Computed values

| compound | functional | remark | adsorption free energy in the harmonic approximation at 200 °C and 10 Pa [eV] | adsorption free energy in the harmonic approximation at 300 °C and 10 Pa [eV] | adsorption free energy in the harmonic approximation at 400 °C and 10 Pa [eV] |
|---|---|---|---|---|---|
| Al(N(CH3)2)I2 adsorbed on Al/Cu-terminated θ-CuAl2(101) | RPBE//rev-vdW-DF2 | the same calculation in rev-vdW-DF2 missed its lab check on binding energies | 0.52 | 0.81 | 1.10 |
| AlCpCl2 adsorbed on Al-terminated Ni2Al3(10-11) | RPBE//rev-vdW-DF2 | the same calculation in rev-vdW-DF2 missed its lab check on binding energies | -0.19 | 0.06 | 0.31 |
| CuI adsorbed on Al/Cu-terminated η2-CuAl(001) (axes b < c < a) | r2SCAN+rVV10//rev-vdW-DF2 | the same calculation in rev-vdW-DF2 missed its lab check on binding energies | -2.42 | -2.18 | -1.94 |
| CH2CNH on the Al/Ru-terminated (110) surface of RuAl | RPBE//rev-vdW-DF2 | the same calculation in rev-vdW-DF2 missed its lab check on binding energies | -0.16 | 0.12 | 0.40 |
| SiBr3N(CH3)2 adsorbed on Si-terminated ZrSi2(021) (axes c < a < b) | optB88-vdW//rev-vdW-DF2 | the same calculation in rev-vdW-DF2 missed its lab check on binding energies | 0.52 | 0.80 | 1.09 |
| AlHF2 adsorbed on Al-terminated NiAl(100) | RPBE//rev-vdW-DF2 | the same calculation in rev-vdW-DF2 missed its lab check on binding energies | -0.58 | -0.32 | -0.06 |
| POF3 adsorbed on Rh(100) | optB88-vdW//rev-vdW-DF2 | the same calculation in rev-vdW-DF2 missed its lab check on binding energies | 0.40 | 0.65 | 0.90 |
| CHCF on the (100) surface of iridium | r2SCAN+rVV10//rev-vdW-DF2 | the same calculation in rev-vdW-DF2 missed its lab check on binding energies | -3.50 | -3.23 | -2.96 |
| Ti(CH3)2Cp2 adsorbed on Si/Ti-terminated C54-TiSi2(131) (axes a < b < c) | r2SCAN+rVV10//rev-vdW-DF2 | the same calculation in rev-vdW-DF2 missed its lab check on binding energies | -0.61 | -0.32 | -0.04 |
| adsorbed C2H4 on the Al-terminated ZrAl3(110) slab in the D0₂₃ structure | RPBE//rev-vdW-DF2 | the same calculation in rev-vdW-DF2 missed its lab check on binding energies | 0.66 | 0.91 | 1.15 |
| CH2CNH adsorbed on Co/Si-terminated CoSi2(110) | optB88-vdW//rev-vdW-DF2 | the same calculation in rev-vdW-DF2 missed its lab check on binding energies | -0.98 | -0.70 | -0.41 |